First-principles data

r²SCAN gives LaSiO3F (P-62c) (for T = 300 K) a lattice thermal conductivity within one 100 nm grain (a) of 1.6 W/(m K), a lattice thermal conductivity within one 100 nm grain (b) of 1.6 W/(m K) and a lattice thermal conductivity within one 100 nm grain (c) of 1.7 W/(m K).
r²SCAN predicts that RbLiZn2O3 (P4_2/mnm) (for T = 300 K) has a lattice thermal conductivity within one 100 nm grain (a) of 1.8 W/(m K), a lattice thermal conductivity within one 100 nm grain (b) of 1.8 W/(m K) and a lattice thermal conductivity within one 100 nm grain (c) of 4.7 W/(m K).
r²SCAN gives Na2HgO2 (I4/mmm) (for T = 300 K) a lattice thermal conductivity within one 100 nm grain (a) of 3.8 W/(m K), a lattice thermal conductivity within one 100 nm grain (b) of 3.8 W/(m K) and a lattice thermal conductivity within one 100 nm grain (c) of 5.5 W/(m K).
r²SCAN gives BaAlH5 (Pna21) (at 300 K) a lattice thermal conductivity within one 100 nm grain (a) of 1.7 W/(m K), a lattice thermal conductivity within one 100 nm grain (b) of 1.6 W/(m K) and a lattice thermal conductivity within one 100 nm grain (c) of 2.1 W/(m K).